Within DFT-PBE, body-centered cubic Au(111) surface (d$_{slab}$ = 13.1 Å) (remark: doubtful: it includes the strain energy of another functional's geometry) is found to have a surface energy γ of 1.36 J/m^2. Experimentally, Au (Fm-3m) has a mean surface energy of 1.4 J/m² (solid-vapor).